Calculated properties

Q: What does r2SCAN molecular dynamics give for the recoil ejection of SiF3 from the surface of Si0.5Ge0.5(100)-(2×1), with one H on each dimer atom, then modified (added HF: 3.3 per nm²) (kick along the outward normal to the group SiF3 as a whole, which has 1 Si-Ge bond to the surface and whose Si lies 1.40 Å below the highest atom, 1.22 nm² cell at 0 K) (remark: not checked against measurements)?
A: The outward kinetic energy left to the SiF3 once it has escaped (estimated after a recoil of 4.517 eV) is 0.15 eV.